gas-phase electron-impact dissociative ionization LiBr + e⁻ → Br⁺ + Li + 2e⁻ by PBE0-D3(BJ)//ωB97X-D3(BJ) (remark: not checked against measurements) -> thermochemical threshold E_th(0 K) 15.81 eV
gas-phase dissociative electron attachment e⁻ + Zr(MeCp)(OMe) → Zr(OMe) + MeCp⁻ by PBE0-D3(BJ)//ωB97X-D3(BJ) (remark: not checked against measurements) -> thermochemical threshold E_th(0 K) 3.04 eV
the gas-phase dissociative electron attachment e⁻ + ZnCpEt → ZnEt⁻ + Cp by r2SCAN-D4//ωB97X-D3(BJ) (remark: not checked against measurements) -> thermochemical threshold E_th(0 K) 2.20 eV
the gas-phase dissociative electron attachment e⁻ + WCl4(NH2) → WCl3(NH2) + Cl⁻ by r2SCAN-D4//ωB97X-D3(BJ) (remark: not checked against measurements) -> thermochemical threshold E_th(0 K) -0.02 eV
the gas-phase dissociative electron attachment e⁻ + GeEt4 → GeEt3 + C2H5⁻ by ωB97M-V//ωB97X-D3(BJ) (remark: not checked against measurements) -> thermochemical threshold E_th(0 K) 3.52 eV
dissociation of an isolated SiH2(NH2)2 molecule into SiH(NH2)2 and H⁻ upon capture of a free electron by PBE0-D3(BJ)//ωB97X-D3(BJ) (remark: not checked against measurements) -> thermochemical threshold E_th(0 K) 3.16 eV
H⁻ + TaHF⁺ ion-pair channel of gas-phase TaH2F under electron impact by PBE0-D3(BJ)//ωB97X-D3(BJ) (remark: not checked against measurements) -> thermochemical threshold E_th(0 K) 10.22 eV
the gas-phase dissociative ionization e⁻ + AsO(OH) → As(OH)⁺ + O + 2 e⁻ by ωB97M-V//ωB97X-D3(BJ) (remark: not checked against measurements) -> thermochemical threshold E_th(0 K) 13.89 eV
gas-phase DI channel e⁻ + SiBrI3 → 2e⁻ + SiI3⁺ + Br by CCSD(T)//ωB97X-D3(BJ) (remark: not checked against measurements) -> thermochemical threshold E_th(0 K) 10.73 eV
the gas-phase dissociative electron attachment e⁻ + CoFCl → CoCl⁻ + F by B2GP-PLYP-D3(BJ)//ωB97X-D3(BJ) (remark: not checked against measurements) -> thermochemical threshold E_th(0 K) 3.78 eV
gas-phase electron-impact dissociative ionization POF3 + e⁻ → F⁺ + POF2 + 2e⁻ by CCSD(T)//ωB97X-D3(BJ) (remark: not checked against measurements) -> thermochemical threshold E_th(0 K) 23.45 eV
the gas-phase dissociative ionization e⁻ + SiH3(vinyl) → SiH2(vinyl) + H⁺ + 2 e⁻ by B2GP-PLYP-D3(BJ)//ωB97X-D3(BJ) (remark: not checked against measurements) -> thermochemical threshold E_th(0 K) 17.34 eV
gas-phase DEA reaction AsO2H + e⁻ → As(O)H⁻ + O by PBE0-D3(BJ)//ωB97X-D3(BJ) (remark: not checked against measurements) -> thermochemical threshold E_th(0 K) 2.11 eV
gas-phase DI channel e⁻ + MoBr3 → 2e⁻ + MoBr2⁺ + Br by PBE0-D3(BJ)//ωB97X-D3(BJ) (remark: not checked against measurements) -> thermochemical threshold E_th(0 K) 11.75 eV
the gas-phase dissociative electron attachment e⁻ + AlCl2(SMe) → AlCl2 + SMe⁻ by B2GP-PLYP-D3(BJ)//ωB97X-D3(BJ) (remark: not checked against measurements) -> thermochemical threshold E_th(0 K) 2.02 eV
the gas-phase dissociative electron attachment e⁻ + TaF5(OH2) → TaF4(OH2) + F⁻ by ωB97M-V//ωB97X-D3(BJ) (remark: not checked against measurements) -> thermochemical threshold E_th(0 K) 2.88 eV
gas-phase electron-impact dissociative ionization Si(CF3)F + e⁻ → F⁺ + Si(CF3) + 2e⁻ by CCSD(T)//ωB97X-D3(BJ) (remark: not checked against measurements) -> thermochemical threshold E_th(0 K) 23.58 eV
dissociation of an isolated SnH2F molecule into SnHF and H⁻ upon capture of a free electron by B2GP-PLYP-D3(BJ)//ωB97X-D3(BJ) (remark: not checked against measurements) -> thermochemical threshold E_th(0 K) 0.91 eV
gas-phase dissociative electron attachment e⁻ + c-C5F8 → C5F7 (SMILES F[C]1C(F)=C(F)C(F)(F)C1(F)F) + F⁻, parent molecule: octafluorocyclopentene by PBE0-D3(BJ)//ωB97X-D3(BJ) (remark: not checked against measurements) -> thermochemical threshold E_th(0 K) 1.10 eV
gas-phase electron-impact dissociative ionization CoI + e⁻ → I⁺ + Co + 2e⁻ by CCSD(T)//ωB97X-D3(BJ) (remark: not checked against measurements; includes a large, rough spin-orbit shift) -> thermochemical threshold E_th(0 K) 13.10 eV
gas-phase dissociative ionization e⁻ + BMe2(OH) → BMe2⁺ + OH + 2 e⁻ by PBE0-D3(BJ)//ωB97X-D3(BJ) (remark: not checked against measurements) -> thermochemical threshold E_th(0 K) 12.27 eV
dissociation of an isolated WHCl molecule into WCl and H⁻ upon capture of a free electron by ωB97M-V//ωB97X-D3(BJ) (remark: not checked against measurements) -> thermochemical threshold E_th(0 K) 2.27 eV
gas-phase dissociative electron attachment e⁻ + MoOCl(NEt2) → MoOCl + NEt2⁻ by PBE0-D3(BJ)//ωB97X-D3(BJ) (remark: not checked against measurements; a ground state's spin is unsure) -> thermochemical threshold E_th(0 K) 2.72 eV
gas-phase dissociative ionization e⁻ + Pt(CO)2(CNMe) → Pt(CO)2 + CNMe⁺ + 2 e⁻, CNMe: methyl isocyanide by PBE0-D3(BJ)//ωB97X-D3(BJ) (remark: not checked against measurements) -> thermochemical threshold E_th(0 K) 12.50 eV
gas-phase ion-pair formation e⁻ + GeF4(py) → GeF3(py)⁺ + F⁻ + e⁻, py: pyridine by r2SCAN-D4//ωB97X-D3(BJ) (remark: not checked against measurements) -> thermochemical threshold E_th(0 K) 8.19 eV
the gas-phase dissociative ionization e⁻ + CF3CH2CHF2 → CHF2CH2CF2⁺ + F + 2 e⁻, parent molecule: 1,1,1,3,3-pentafluoropropane by r2SCAN-D4//ωB97X-D3(BJ) -> thermochemical threshold E_th(0 K) 13.24 eV
the gas-phase dissociative ionization e⁻ + MoCl(CO) → MoCl + CO⁺ + 2 e⁻ by r2SCAN-D4//ωB97X-D3(BJ) (remark: not checked against measurements) -> thermochemical threshold E_th(0 K) 15.50 eV
gas-phase DEA reaction ScCl2Br + e⁻ → ScCl2⁻ + Br by r2SCAN-D4//ωB97X-D3(BJ) (remark: not checked against measurements) -> thermochemical threshold E_th(0 K) 3.20 eV
gas-phase dissociative electron attachment e⁻ + SiMeF3 → SiF3 + CH3⁻ by r2SCAN-D4//ωB97X-D3(BJ) (remark: not checked against measurements) -> thermochemical threshold E_th(0 K) 4.18 eV
the gas-phase dissociative ionization e⁻ + AlH3(NHMe2) → AlH2(NHMe2)⁺ + H + 2 e⁻ by B2GP-PLYP-D3(BJ)//ωB97X-D3(BJ) (remark: not checked against measurements) -> thermochemical threshold E_th(0 K) 8.90 eV
EI fragmentation RuH(CO)2 + e⁻ → [CO]⁺ + RuH(CO) + 2e⁻ (gas phase) by B2GP-PLYP-D3(BJ)//ωB97X-D3(BJ) (remark: not checked against measurements) -> thermochemical threshold E_th(0 K) 15.74 eV
formation of a rearranged SnOBr⁺ ion via e⁻ + SnOBr2 → SnOBr⁺ + Br + 2e⁻ in the gas phase by ωB97M-V//ωB97X-D3(BJ) (remark: not checked against measurements) -> thermochemical threshold E_th(0 K) 10.44 eV